Computed values

Formula, System, Method, Remark, Spin-up minus spin-down s-electron count in the atomic PAW sphere [electrons], l = 1 projected spin population in the atom's PAW augmentation sphere [electrons]
low-density a-InGaZnO4 (ρ = 5.53 g/cm³), "O atom (neighbours Ga at 1.88 Å (which has 4 O), Zn at 1.89 Å (3 O), Zn at 2.07 Å (5 O); 2.48 Å from the defect) with the most spin in its sphere at interstitial H (charge 0; as H on metal; nearest metals Zn at 1.7 Å, Zn at 1.8 Å, Ga at 3.1 Å, Zn at 3.4 Å and Ga at 3.6 Å)", LAK on r2SCAN geometries, a learned potential made the glass; the structure isn't a minimum in HSE06; this form is never the stable one in HSE06, 0.006, 0.250